DFT results

EAM (force field) gives Cu2Al7 [P-31m] a lowest optical-branch frequency at the BZ center (negative for an imaginary mode) of 105.5 cm^-1.

PET-OMat-S (machine-learned potential) gives CdSnAsSb [R3m] (+1.5% uniaxial strain along [0001]) a lowest optical-branch frequency at the BZ center (negative for an imaginary mode) of 35.58 cm^-1.